Simulation summary

Calculations on the band of the C-C stretch of CH2 bonded to C and O (mixed with the rock of CH2 bonded to C and O; one mode per cell) at the reacting site after the step O-HfCl3* + glycol → O-HfCl2(OCH2CH2OH)* + HCl (earlier: HfCl4 binds at O-H and loses Cl as HCl) on (101)-oriented alpha-cristobalite SiO2 with 4.9 Q3 Si-OH surface sites per nm² (slab model with a cell area of 1.6 nm²) with r2SCAN+rVV10 (remark: the product may have lower forms) yield an average length of the stretching bonds of 1.512 Å, a Cartesian harmonic force constant k coupling the two atoms along their bond of 18.7 eV/Å² and a proportion of the band due to the named motion of 29 %.